| Formula | Symmetry | Case | Theory | Remark | Result |
|---|---|---|---|---|---|
| chlorine-passivated Si₀.₅Ge₀.₅(100)-2×1 surface (one Cl on each dimer atom) | - | surface Si atom (bonded to Cl, Si and Ge, and to 2 O of the adsorbate; 1.3 Å below the adsorbate-free surface's top heavy atom) beside reacted H2O2 (split into 2 × OH (on Si)), coverage 0.82 per nm² | r²SCAN on r²SCAN+rVV10 geometries | one random arrangement of the alloy; other products may be lower | Bader effective charge of silicon in the ground state 1.78 e; net Bader charge of the core-ionized silicon atom, core-hole charge included 1.03 e |
| 4H-SiC | - | aluminum–boron defect pair (Al_{Si}–B_{C}), 4H polytype, charge 0, on the C site with 4 Si at 1.89 Å and the Si site with 4 C at 1.89 to 1.90 Å | r²SCAN | - | mean Bader charge per atom for 3 Si atoms lying 2.4 Å from the defect center 2.59 e; mean Bader charge per atom for 3 C atoms lying 2.5 Å from the defect center -2.75 e; Si Bader charge (one atom, 3.3 Å from the defect center) 2.74 e; mean Bader charge per atom for 2 Si atoms lying 3.7 Å from the defect center 2.74 e; mean Bader charge per atom for 2 C atoms lying 3.8 Å from the defect center -2.65 e; C Bader charge (one atom, 3.9 Å from the defect center) -2.67 e |
| clean β-Si₃N₄(101̄0) surface | - | surface Si atom (bonded to 3 N, and to Cl of the adsorbate; 0.4 Å above the adsorbate-free surface's top heavy atom; Si-N 1.68 to 1.76 Å, Si-adsorbate Cl 2.05 Å) beside reacted SiCl4 (split into Cl2Si (on N) and 2 × Cl (on Si)), coverage 0.76 per nm² | r²SCAN on r²SCAN+rVV10 geometries | other products may be lower | Bader effective charge of silicon in the ground state 3.04 e; net Bader charge of the core-ionized silicon atom, core-hole charge included 2.87 e |
| NbC | Fm3̄m | substitutional silicon on the carbon site (Si_{C}) | r²SCAN | - | Bader charge on Si -0.91 e; Si magnetic moment 0 μB; trace of the relaxation volume tensor 10.9 Å^3; minimum Si-Nb distance 2.42 angstrom |